Computed values

| Formula | Symmetry | Method | Remark | Mixing enthalpy with respect to Fm-3m CdO and Fm-3m MgO [meV per atom] |
|---|---|---|---|---|
| Cd3MgO4 | Pm-3m, no. 221 | PBE | doubtful: the cell and its end members may not have kept one structure | 94.89 |